Calculated properties

BEEF-vdW on rescaled rev-vdW-DF2 geometries gives Br in place of one Cu atom 5.4 Å below the Cu(100) surface (remark: the same calculation in rev-vdW-DF2 missed its lab check on pure metals) a Br_Cu defect formation energy with chemical potentials fixed by gas-phase HBr minus ½ H₂ for Br and the elemental solid for Cu of 2.16 eV.
RPBE on rescaled rev-vdW-DF2 geometries predicts that ferromagnetic Ni(111) with one Ni atom at a depth of 4.0 Å replaced by Si (remark: the same calculation in rev-vdW-DF2 missed its lab check on pure metals) has a substitution energy of Si for Ni relative to solid Si and ferromagnetic bulk Ni of -1.46 eV.
rev-vdW-DF2 predicts that Co/Si-terminated CoSi(100) with one Si atom 0.6 Å below the surface replaced by Ru (remark: this method missed its lab check on pure metals; the clean slab may be magnetic) has a ΔE_sub (Ru from Ru(s), Si to Si(s)) of 2.04 eV.
r2SCAN+rVV10 on rescaled rev-vdW-DF2 geometries predicts that Rh(100) with one Rh atom 1.8 Å below the surface replaced by Al (remark: the same calculation in rev-vdW-DF2 missed its lab check on pure metals) has a ΔE_sub (Al from Al(s), Rh to Rh(s)) of -2.06 eV and a segregation energy ΔE_seg referenced to a like site 3.7 Å beneath the surface (negative values favour this site) of -0.33 eV.
r2SCAN+rVV10 on rescaled rev-vdW-DF2 geometries gives Sn in place of one Si atom 4.9 Å below the Ni/Si-terminated NiSi(111) surface (axes b < a < c) (remark: the same calculation in rev-vdW-DF2 missed its lab check on pure metals) a Sn-for-Si substitution energy vs. α-Sn(s) and Si(s) of 1.30 eV.
RPBE on rescaled rev-vdW-DF2 geometries predicts that one bromine atom substituting for silicon in the uppermost plane of the silicon-terminated (112) face of tetragonal MoSi₂ (optimized geometry has Br off its nominal site) (remark: the same calculation in rev-vdW-DF2 missed its lab check on pure metals; metastable, as the impurity lies lower away from the site) has a Br_Si defect formation energy with chemical potentials fixed by gas-phase HBr minus ½ H₂ for Br and the elemental solid for Si of 0.01 eV and a segregation energy ΔE_seg referenced to a like site 4.4 Å beneath the surface (negative values favour this site) of -4.30 eV.
rev-vdW-DF2 predicts that the TaSi₂(101̄2) slab with one P atom substituted at the Ta site 1.2 Å below its Si-terminated surface (optimized geometry has P off its nominal site) (remark: this method missed its lab check on pure metals; metastable, as the impurity lies lower away from the site) has a substitutional impurity formation energy (μ_P set by gaseous PH₃ minus 3/2 H₂, μ_Ta by bulk solid Ta) of 1.91 eV.
r2SCAN+rVV10 on rescaled rev-vdW-DF2 geometries predicts that substitutional Br at the Si site 2.6 Å below the Si-terminated (011) surface of MnP-type RhSi (cell edges b₀ < a₀ < c₀) (remark: the same calculation in rev-vdW-DF2 missed its lab check on pure metals) has a Br_Si defect formation energy with chemical potentials fixed by gas-phase HBr minus ½ H₂ for Br and the elemental solid for Si of 4.15 eV.
BEEF-vdW on rescaled rev-vdW-DF2 geometries predicts that Al/Ru-terminated RuAl(110) with one Ru atom 2.1 Å below the surface replaced by N (optimized geometry has N off its nominal site) (remark: the same calculation in rev-vdW-DF2 missed its lab check on pure metals) has a substitutional impurity formation energy (μ_N set by gaseous NH₃ minus 3/2 H₂, μ_Ru by bulk solid Ru) of 2.58 eV and a segregation energy ΔE_seg referenced to a like site 4.2 Å beneath the surface (negative values favour this site) of -0.47 eV.
rev-vdW-DF2 gives Ru in place of one Al atom 4.9 Å below the Al/Sc-terminated Al3Sc(111) surface (remark: this method missed its lab check on pure metals) a ΔE_sub (Ru from Ru(s), Al to Al(s)) of -0.08 eV.
rev-vdW-DF2 gives Ru(101̄0) with one Ru atom 0.7 Å below the surface replaced by I (optimized geometry has I off its nominal site) (remark: this method missed its lab check on pure metals) an I_Ru defect formation energy with chemical potentials fixed by gas-phase HI minus ½ H₂ for I and the elemental solid for Ru of -1.54 eV and a segregation energy ΔE_seg referenced to a like site 4.6 Å beneath the surface (negative values favour this site) of -5.19 eV.
rev-vdW-DF2 gives the ScSi(010) slab with one Cu atom substituted at the Si site 2.1 Å below its Sc-terminated surface (axes c < a < b) (remark: this method missed its lab check on pure metals; run without spin, though it may be magnetic) a ΔE_sub (Cu from Cu(s), Si to Si(s)) of 1.08 eV.
r2SCAN+rVV10 on rescaled rev-vdW-DF2 geometries gives Al/Ni-terminated NiAl(110) with one Ni atom 2.1 Å below the surface replaced by O (optimized geometry has O off its nominal site) (remark: the same calculation in rev-vdW-DF2 missed its lab check on pure metals; metastable, as the impurity lies lower away from the site) an energy of substituting oxygen from gaseous H₂O less H₂ for nickel, with the removed atom going to ferromagnetic solid nickel of 1.27 eV and a segregation energy ΔE_seg referenced to a like site 4.2 Å beneath the surface (negative values favour this site) of 0.02 eV.
BEEF-vdW on rescaled rev-vdW-DF2 geometries gives copper replacing one silicon atom in the topmost atomic plane of the cobalt/silicon-terminated (110) surface of CoSi₂ (remark: the same calculation in rev-vdW-DF2 missed its lab check on pure metals) a ΔE_sub (Cu from Cu(s), Si to Si(s)) of 0.75 eV and a segregation energy ΔE_seg referenced to a like site 3.8 Å beneath the surface (negative values favour this site) of -0.62 eV.
r2SCAN+rVV10 on rescaled rev-vdW-DF2 geometries predicts that Ge substituting for one Si atom at a depth of 5.1 Å in Si-terminated PtSi(011) (cell edges b₀ < a₀ < c₀) (remark: the same calculation in rev-vdW-DF2 missed its lab check on pure metals) has a ΔE_sub (Ge from Ge(s), Si to Si(s)) of 0.47 eV.
rev-vdW-DF2 gives the NiSi₂(111) slab with one Ge atom substituted at the Ni site 0.7 Å below its Si-terminated surface (optimized geometry has Ge off its nominal site) (remark: this method missed its lab check on pure metals) a substitution energy of Ge for Ni relative to solid Ge and ferromagnetic bulk Ni of 1.72 eV and a segregation energy ΔE_seg referenced to a like site 3.8 Å beneath the surface (negative values favour this site) of -2.01 eV.
r²SCAN gives amorphous Pd₇₈Cu₆Si₁₆ with one Pd atom replaced by Bi (site-averaged) (remark: not checked against measurements; a learned potential made the glass) a substitution energy with bulk Bi and bulk Pd as reference states of 0.59 eV.
RPBE on rescaled rev-vdW-DF2 geometries gives Ru in place of one Mo atom 4.0 Å below the stepped Mo(321) surface (remark: the same calculation in rev-vdW-DF2 missed its lab check on pure metals) a ΔE_sub (Ru from Ru(s), Mo to Mo(s)) of 0.51 eV.
r²SCAN gives amorphous Cu₅₀Zr₅₀ with one Zr atom replaced by Ir (site-averaged) (remark: not checked against measurements; a learned potential made the glass; only 1 site gave a value) a substitution energy with bulk Ir and bulk Zr as reference states of -0.71 eV.
RPBE on rescaled rev-vdW-DF2 geometries predicts that Ta in place of one Si atom 4.4 Å below the Si-terminated C54-TiSi2(111) surface (axes a < b < c) (remark: the same calculation in rev-vdW-DF2 missed its lab check on pure metals; the clean surface is partly reconstructed) has a ΔE_sub (Ta from Ta(s), Si to Si(s)) of 1.49 eV.
r2SCAN+rVV10 on rescaled rev-vdW-DF2 geometries gives Pt in place of one Al atom 4.0 Å below the Al-terminated Al3Ta(110) surface (remark: the same calculation in rev-vdW-DF2 missed its lab check on pure metals) a ΔE_sub (Pt from Pt(s), Al to Al(s)) of 0.11 eV.
r2SCAN+rVV10 on rescaled rev-vdW-DF2 geometries predicts that the H_Al defect 2.2 Å beneath the Al/Ir-terminated (110) surface of IrAl (H sits at the side of the vacancy, whose formation is included) (remark: the same calculation in rev-vdW-DF2 missed its lab check on pure metals) has a substitution energy (H taken from gaseous ½ H2, Al returned to solid Al) of 2.98 eV and a segregation energy ΔE_seg referenced to a like site 4.4 Å beneath the surface (negative values favour this site) of 0.05 eV.
rev-vdW-DF2 predicts that the Sn_Al defect 4.1 Å beneath the Al/Co-terminated (110) surface of CoAl (remark: this method missed its lab check on pure metals) has a Sn-for-Al substitution energy vs. α-Sn(s) and Al(s) of 1.89 eV.
RPBE on rescaled rev-vdW-DF2 geometries predicts that Ge_Ta in ε-TaN(101̄1) (N termination, site depth 3.7 Å) (remark: the same calculation in rev-vdW-DF2 missed its lab check on pure metals; metastable, as a structure with a displaced host atom lies lower) has a ΔE_sub (Ge from Ge(s), Ta to Ta(s)) of 5.15 eV.
RPBE on rescaled rev-vdW-DF2 geometries predicts that Pd(100) with one Pd atom 3.9 Å below the surface replaced by Mo (remark: the same calculation in rev-vdW-DF2 missed its lab check on pure metals) has a ΔE_sub (Mo from Mo(s), Pd to Pd(s)) of -1.16 eV.
BEEF-vdW on rescaled rev-vdW-DF2 geometries gives one H atom replacing one Si atom 2.5 Å under the Si-terminated (112) face of WSi₂ in its tetragonal form (H sits at the side of the vacancy, whose formation is included) (remark: the same calculation in rev-vdW-DF2 missed its lab check on pure metals) a substitution energy (H taken from gaseous ½ H2, Si returned to solid Si) of 1.94 eV and a segregation energy ΔE_seg referenced to a like site 4.4 Å beneath the surface (negative values favour this site) of -0.51 eV.
BEEF-vdW on rescaled rev-vdW-DF2 geometries predicts that Mo substituting for one Si atom at a depth of 0.4 Å in Si-terminated NbSi₂(101̄2) (remark: the same calculation in rev-vdW-DF2 missed its lab check on pure metals) has a ΔE_sub (Mo from Mo(s), Si to Si(s)) of 2.02 eV and a segregation energy ΔE_seg referenced to a like site 4.1 Å beneath the surface (negative values favour this site) of -0.17 eV.
BEEF-vdW on rescaled rev-vdW-DF2 geometries predicts that zirconium incorporated at one lattice site of the aluminum plane that terminates the (001) surface of theta-phase CuAl₂ (remark: the same calculation in rev-vdW-DF2 missed its lab check on pure metals) has a ΔE_sub (Zr from Zr(s), Al to Al(s)) of -0.24 eV and a segregation energy ΔE_seg referenced to a like site 4.7 Å beneath the surface (negative values favour this site) of 0.34 eV.
r2SCAN+rVV10 on rescaled rev-vdW-DF2 geometries predicts that indium substituted for one titanium atom lying 4.2 Å beneath the aluminum-terminated (110) surface of gamma TiAl (reference cell for Miller indices: 4 atoms) (remark: the same calculation in rev-vdW-DF2 missed its lab check on pure metals; the slab may have a lower magnetic state) has a substitutional impurity formation energy (μ_In set by gaseous InH₃ minus 3/2 H₂, μ_Ti by bulk solid Ti) of -1.15 eV.
BEEF-vdW on rescaled rev-vdW-DF2 geometries gives Ir(111) with one Ir atom 4.4 Å below the surface replaced by Ti (remark: the same calculation in rev-vdW-DF2 missed its lab check on pure metals) a ΔE_sub (Ti from Ti(s), Ir to Ir(s)) of -2.61 eV.
rev-vdW-DF2 predicts that a substitutional Mo atom in the top layer of Nb(110) (remark: this method missed its lab check on pure metals) has a ΔE_sub (Mo from Mo(s), Nb to Nb(s)) of 0.11 eV and a segregation energy ΔE_seg referenced to a like site 4.6 Å beneath the surface (negative values favour this site) of 0.38 eV.
rev-vdW-DF2 predicts that W(100) with one W atom 3.1 Å below the surface replaced by Hf (remark: this method missed its lab check on pure metals) has a ΔE_sub (Hf from Hf(s), W to W(s)) of -0.22 eV and a segregation energy ΔE_seg referenced to a like site 4.6 Å beneath the surface (negative values favour this site) of -0.38 eV.